Simulation summary

hexagonal Ti5Sn4 in P6_3/mcm, #193 by r2SCAN → heat of formation -0.38 eV atom⁻¹
orthorhombic Sr2Au3Sb in Fmmm, #69 by r2SCAN → heat of formation -0.86 eV atom⁻¹